When the reaction O-H* + Hf(MeCp)2Me2 → O-Hf(MeCp)2Me* + CH4 (Hf(MeCp)2Me2 = dimethylbis(methylcyclopentadienyl)hafnium) at a full inhibitor layer of bis(dimethylamino)dimethylsilane (bound by SiMe2(NMe2)2 + H* → SiC4H12N* + C2H7N; 2.1 per nm²) on amorphous SiO2 with 4.1 OH per nm² (1.45 nm² cell, gas at 10 Pa) is calculated with transition-state theory on ωB97M-V//r2SCAN+rVV10 (remark: not checked against measurements; one patch of a glass that a learned potential made; the slab has a lower form; with estimated vibrations), the activation energy of the reaction from the adsorbed state, from the local Arrhenius slope at 250 °C is 1.48 eV, the log10(k/s⁻¹) from the adsorbed state at 250 °C is -2.8, the base-10 logarithm of the reverse rate coefficient in s⁻¹ at 250 °C is -7.4 and the base-10 logarithm of the reactive sticking coefficient, 250 °C is -12.6.
We ran r2SCAN-D4//ωB97X-D3(BJ) on gaseous FeO⁺ (sextet, cation of: iron monoxide) (remark: the quartet is spin-contaminated, so the true gap may differ much) and found that its electronic energy of the quartet relative to the sextet is 0.62 eV.
When the reaction O-[C3H9Si]* + GaMe3 → O-GaMe2* + [C3H9Si]Me (GaMe3 = trimethylgallium) at a full inhibitor layer of (dimethylamino)trimethylsilane (bound by SiMe3(NMe2) + H* → SiC3H9* + C2H7N; 2.7 per nm²), less one molecule per cell, on a-Al$_2$O$_3$ (7.2 OH/nm²) (1.11 nm² surface unit cell, gas-phase pressure of 10 Pa) is calculated with transition-state theory on HSE06-D3(BJ)//r2SCAN+rVV10 (remark: not checked against measurements; an unconfirmed saddle; one patch of a glass that a learned potential made; the slab has a lower form; with estimated vibrations), the log10 of the net rate per site in s⁻¹ at 150 °C, ignoring competing reactions is -15.1, the log10 of the net rate per site in s⁻¹ at 250 °C, ignoring competing reactions is -12.5 and the log10 of the net rate per site in s⁻¹ at 350 °C, ignoring competing reactions is -10.9.
We ran one-shot HSE06 on r2SCAN+rVV10 orbitals and geometries on a free-standing (001) film of 5 cation layers cut from tetragonal (P42/nmc) ZrO2 (indexed on a 3.6 × 3.6 × 5.2 Å cell, bare) (remark: not checked against measurements; the k-mesh can miss a band edge) and found that its average bulk-based EA of the two surfaces is 3.00 eV.
We ran r2SCAN ΔSCF on an In atom (with a share of the trapped electrons; neighbours O at 2.08, 2.18, 2.20 and 2.32 Å; nearest metal Zn at 3.10 Å; 3.29 Å from the defect) at an O vacancy holding one H (charge -1; as H on metal; the missing O was bonded to 4 Zn; nearest metals Zn at 1.9 Å, Zn at 2.1 Å, Zn at 2.1 Å, Zn at 2.8 Å and Zn at 3.0 Å) in non-crystalline In–Ga–Zn oxide with [In]:[Ga]:[Zn] = 1:1:4 (remark: not checked against measurements; a learned potential made the glass; it may ionize in a larger cell; metals trap two of the electrons, and in HSE06 such forms are almost never as stable as charge +1; without the cell's charged background, about 0.2 eV higher per unit of positive charge) and found that its ΔE$_B$(In 3d) with respect to the pristine-film In average is -0.52 eV.
When Cr$_{Li}$ in ferroelectric LiNbO$_3$ is calculated with DD-RSH-CAM (remark: a further charge may be stable; this method missed its lab check), the highest thermodynamically stable charge state is 4 e and the lowest stable net charge is 0.00 e.
We ran HSE06+rVV10 on r2SCAN+rVV10 geometries on single Li atom on suspended 1H-MoS$_2$ monolayer with a 21.8° 5-7 tilt grain boundary having Mo-Mo bonds (remark: the same calculation in r2SCAN+rVV10 missed its lab check) and found that its binding energy at the most stable site, relative to the free atom (positive = bound) is 3.44 eV, its transition-state energy relative to the isolated atom, for passage through the sheet is -1.38 eV, its energy change from an adatom on the pristine sheet to the most stable site is -1.51 eV and its transition-state energy for passing through the sheet, relative to an adatom on the pristine sheet is 0.55 eV.
We ran r2SCAN meta-GGA on Mg on Si's site next to a vacancy of N in beta-Si3N4 [P63/m] (in its lowest form at each charge) (remark: not checked against measurements) and found that its P$_{min}$ (q = +1, E$_F$ at VBM), lowest principal value of the elastic dipole tensor P$_{ij}$ (P > 0 for expansion) is 13.0 eV, its P$_2$ (principal elastic dipole components ordered P$_1$ ≤ P$_2$ ≤ P$_3$, positive = expansive), q = +1, E$_F$ = E$_{VBM}$ is 14.3 eV and its largest principal value of the elastic dipole tensor in charge state +1 with the Fermi level at the VBM (positive for lattice expansion) is 23.1 eV.
We ran PBEsol ΔSCF on r2SCAN+rVV10 geometries on an F atom (bonded to C; one of 3 alike) of intact adsorbed CF3COOH on 0.25 ML O(hcp)/Ru(0001)-(2×2) (areal coverage of 0.99 per square nanometer) (remark: not checked against measurements; a charge-transfer final state, so the main line may lie higher) and found that its F 1s CLS vs. C-bonded F in gas-phase CF$_3$COOH (WF of the adsorbate-free surface added) is -1.31 eV.
We ran rev-vdW-DF2 on CO adsorbed on a silicon-terminated CoSi$_2$(111) slab precovered with 2.7 cobalt atoms per nm² (supercell area of 1.12 nm²) (remark: the program warned about an electronic state) and found that its net atoms-in-molecules (AIM) charge of the adsorbate is -0.23 e, its ΔWF on adsorption is 0.34 eV and its wavenumber of the stiffest harmonic adsorbate mode is 1984 cm-1.
When gaseous TiFCl3 (name: trichlorofluorotitanium) is calculated with binary-encounter-Bethe (BEB) theory on Hartree-Fock orbitals with an ωB97M-V threshold (remark: not checked against measurements; Hartree-Fock's electronic state may differ from DFT's), the peak total electron-impact ionisation cross-section is 12.1 Å² and the electron kinetic energy at the ionisation cross-section peak (E$_{peak}$) is 80 eV.
When an H atom (of a hydroxyl; nearest O at 0.970 and 2.29 Å; its O has Zn at 1.99 Å (which has 4 O), Ga at 2.07 Å (5 O), In at 2.22 Å (3 O)) at interstitial H (charge -1; as a hydroxyl; nearest metals Zn at 2.5 Å, Ga at 2.6 Å, In at 2.7 Å, Zn at 2.8 Å and Ga at 3.0 Å) in InGaZnO$_4$ (amorphous, low density, 5.53 g/cm³) is calculated with HSE06 on r2SCAN geometries (remark: such values missed their lab check, which had only other elements; a learned potential made the glass; the structure isn't a minimum in HSE06; metals trap two of the electrons, and in HSE06 such forms are almost never as stable as charge +1; includes a lasting rearrangement of the glass), the quadrupolar coupling C_Q(²H) is 0.285 MHz and the asymmetry parameter of the nuclear quadrupole interaction is 0.02.
We ran ωB97M-V//ωB97X-D3(BJ) on the gas-phase dissociation Ir(MeCp)(CO)⁻ → Ir(MeCp)⁻ + CO (remark: not checked against measurements) and found that its ΔE$_{diss}$(0 K) is 3.23 eV.
We ran DFT (PBEsol) on a Ruddlesden-Popper Sr$_4$Ti$_3$O$_{10}$ supercell (2 f.u.) in which Zr replaces 1 of the Ti atoms (stress-free C2/m structure, axes of the undistorted Ruddlesden-Popper cell, a ≤ b) (remark: the same calculation in r2SCAN+rVV10 missed its lab check) and found that its soft-mode frequency along the a axis is 70 cm-1, its frequency of the soft mode polarized along b is 70 cm-1, its frequency of the soft mode polarized along c is 122 cm-1, its a-axis soft-mode contribution normalized to the a-axis ionic dielectric constant is 0.30, its soft-mode fraction of the ionic dielectric constant along b is 0.42 and its soft-mode dielectric strength normalised to the sum over all polar phonons (E ∥ c) is 0.28.
When the reaction Zr(CH3)* → Zr(CH2)* + H* on Si-terminated ZrSi2(021) (axes c < a < b) is calculated with rev-vdW-DF2 (remark: this method missed its lab check; the barrier may be too low, as DFT didn't follow the whole path), the forward barrier E$_a$,fwd, referenced to the adsorbed reactant is 1.01 eV.
We ran rev-vdW-DF2 on the reaction 6 Al(CH3CH(CH2)CH3)3(g) + Ru(tmm)(CO)3(g) → RuAl6(s) + 7 CH3CH(CH3)CH3(g) + 12 CH3C(CH2)CH3(g) + 3 CO(g) + H2(g) (tmm: trimethylenemethane) (remark: this method missed its lab check, putting depositions too far uphill) and found that its reaction energy (electronic) is 1.72 eV, its reaction free energy at 200 °C with each gas at 1 bar is -10.71 eV, its reaction free energy at 300 °C with each gas at 1 bar is -13.10 eV and its reaction free energy at 400 °C with each gas at 1 bar is -15.46 eV.
When chain-C6 adsorbed on Al-terminated Al3Ta(110) (chain-C6: a chain of bare carbon atoms) is calculated with optB88-vdW//rev-vdW-DF2 (remark: the same calculation in rev-vdW-DF2 missed its lab check), the E$_{form}$ using CH$_4$ gas and H$_2$ gas as references is 11.01 eV.
We ran PBE0-D3(BJ)//ωB97X-D3(BJ) on the gas-phase ion-pair formation e⁻ + Co(OMe) → Co⁺ + OCH3⁻ + e⁻ (remark: not checked against measurements; a ground state's spin is unsure) and found that its thermodynamic threshold energy at 0 K is 9.03 eV.
We ran r2SCAN+rVV10 on Cu(100) + 7.9 O/nm² (adsorbed on the bare surface) (1.01 nm² supercell) and found that its average Bader charge, before surface modification, on surface Cu atoms that receive 2 added O is -0.02 e, its mean net atomic charge (Bader) after modification, surface Cu with 2 added O neighbours is 0.50 e, its mean Cu–Cu back-bond length before modification, for back bonds that stay intact, surface Cu bonded to 2 of the added O is 2.499 Å and its post-modification average Cu–Cu back-bond distance (unbroken bonds) at surface Cu sites with 2 added O is 2.553 Å.
We ran LAK + Boltzmann transport with a constant relaxation time on intermetallic CaGaSn [P6$_3$/mmc] (crystal structure from r2SCAN) (remark: the same calculation in r2SCAN missed its lab check on Hall coefficients for a constant mean free path; a component's sign depends on the scattering that is assumed) and found that its ordinary low-field Hall coefficient R$_H$ for B ∥ a at 295 K (negative for electrons) is -1.38 ×10⁻¹⁰ m³/C, its low-field ordinary Hall coeff. (295 K, B ∥ c, n-type negative) is 4.25 ×10⁻¹⁰ m³/C and its directional mean of the ordinary Hall coefficient for ω$_{cτ}$ ≪ 1 at 295 K (R$_H$ < 0 for electrons) is 0.500 ×10⁻¹⁰ m³/C.
When interstitial N at the (211) twin boundary in θ-CuAl2 (solute coverage of one atom per 0.74 nm²) is calculated with RPBE (remark: not checked against measurements), the effect of solute on work of separation, per solute atom, Rice-Wang (positive = cohesion-enhancing, negative = embrittling), without solute rearrangement to other surface sites is 0.21 eV.
When one triplet O2 molecule in amorphous Si2N2O (at one cell's bottleneck, centred 1.54 Å from the nearest atom of the undisturbed glass, closest contact O to N 2.22 Å, at the transition state) is calculated with r2SCAN+rVV10 (remark: a learned potential made the glass; the search can miss sites where the gas takes an electron or reacts; for the intact gas, which may also react with the glass; the gas reacts beyond the saddle), the highest harmonic frequency of the guest (host atoms fixed) is 1380 cm-1, the 2nd largest harmonic wavenumber of the guest species with the host immobilized is 460 cm-1, the harmonic vibrational frequency of the guest's 3rd highest mode with the glass atoms frozen is 400 cm-1, the 4th highest harmonic vibrational wavenumber of the guest in the rigid glass is 240 cm-1 and the 5th highest harmonic vibrational wavenumber of the guest in the rigid glass is 180 cm-1.
We ran HSE06-D3(BJ)//r2SCAN+rVV10 with a ωB97M-V cluster correction on the etch step (*Si)GeH2(OH) → *SiH + GeH(OH)(g) (GeH(OH) leaving) on (111) surface of silicon with every outermost atom terminated by a single hydrogen atom (cell area 1.15 nm²) (remark: r2SCAN+rVV10 missed its lab check on desorption) and found that its ΔE$_{rxn}$ (to separated products) is 1.35 eV and its energy required to desorb the volatile reaction product is 0.35 eV.
We ran DD-PBE0 on HSE06 geometries on the N$_{As}$-V$_{As}$ associate in zinc blende GaAs [F$\bar{4}$3m] (charge 0, spin 1/2, about C1 symmetry, nucleus: Ga with 4 As at 2.45 to 2.46 Å, 4.09 Å from the atom with the most spin) (remark: this charge is never the stable one) and found that its spin-up minus spin-down electron count in the atom's Voronoi cell is 0.022 electrons.
We ran r2SCAN+rVV10//rev-vdW-DF2 on surface-bound MoOBr$_2$ on silicon-terminated tetragonal MoSi$_2$(112) (remark: the same calculation in rev-vdW-DF2 missed its lab check on binding energies; some starts fell apart, so it may be short-lived) and found that its harmonic ΔG$_{ads}$ at 200 °C, 10 Pa is -2.99 eV, its harmonic ΔG$_{ads}$ at 300 °C, 10 Pa is -2.69 eV and its harmonic ΔG$_{ads}$ at 400 °C, 10 Pa is -2.39 eV.
When one Ir adatom on Ir(111) with substitutional Ge at x = 0.25 in the first atomic layer is calculated with transition-state theory on r2SCAN+rVV10 (remark: not checked against measurements; the adatom is metastable, as it's lower once it enters or rearranges the surface; the adatom is partly embedded, or the surface buckles under it; the added element's arrangement is assumed; the prefactor is assumed, and may be tenfold off), the site-exchange rate per path with a top-layer atom, 25 °C is 2.7e+10 s⁻¹ and the site-exchange rate per path with a top-layer atom, 100 °C is 7.3e+10 s⁻¹.
When zinc blende AlN with Mg on 8.33% of the cation sites and Ta on 4.17% of the cation sites (stress-free, one quasi-random Al42Mg4Ta2N48 cell) is calculated with HSE06 on r2SCAN+rVV10 geometries (remark: not checked against measurements), the energy above the wurtzite phase is 98.9 meV per formula unit.
When intermetallic SrHgPb [P6$_3$mc] (crystal structure from r2SCAN) is calculated with HSE06 hybrid DFT, the ballistic conductance per unit area across the (0001) plane is 0.0715 ×10¹⁵ S/m², the ballistic conductance per unit area across the (10$\bar{1}$0) plane is 0.0834 ×10¹⁵ S/m², the ballistic conductance per unit area across the (11$\bar{2}$0) plane is 0.0831 ×10¹⁵ S/m² and the ballistic conductance per unit area across the (10$\bar{1}$1) plane is 0.0811 ×10¹⁵ S/m².
We ran r2SCAN+rVV10//rev-vdW-DF2 on SiI$_3$ adsorbed on the (110) facet of Mo$_5$Si$_3$ with Si as the terminating layer (remark: the same calculation in rev-vdW-DF2 missed its lab check; some starts fell apart, so it may be short-lived) and found that its formation energy relative to HI(g), SiH$_4$(g) and H$_2$(g) is -3.65 eV.
We ran HSE06 at r2SCAN's lattice on the C$_{O}$-Ti$_{Ga}$ associate in beta-Ga$_2$O$_3$ (charge +1, at a 3-fold site of O and a 6-fold site of Ga, Cs symmetry) and found that its length of the defect's C-O bond is 1.532 Å.
When Pd$_{C}$ in 3C-SiC (+2 charge state, 1 × 10²⁰ defects per cm³, excluding phonon scattering by free carriers) is calculated with PBEsol (partly with r2SCAN force constants) + T-matrix and Boltzmann transport (remark: the same calculation in r2SCAN missed its lab check on dopants that give free carriers; the defect's scattering is probably a little low; may not be converged in the phonon mesh; from a small supercell, whose images affect the defect strongly), the lattice thermal conductivity κ$_L$ at 200 K is 231 W m-1 K-1, the lattice thermal conductivity κ$_L$ at 400 K is 155 W m-1 K-1 and the lattice thermal conductivity κ$_L$ at 600 K is 116 W m-1 K-1.
When a Ga atom (bonded to 4 O; 3.14 Å from the defect) at interstitial H (charge +1; as a hydroxyl; nearest metals Zn at 2.4 Å, Zn at 2.5 Å, Zn at 2.7 Å, Ga at 3.1 Å and Ga at 3.1 Å) in non-crystalline In–Ga–Zn oxide with [In]:[Ga]:[Zn] = 1:2:1 is calculated with HSE06 on r2SCAN geometries (remark: such values missed their lab check; a learned potential made the glass), the C_Q(⁷¹Ga) is 36.1 MHz.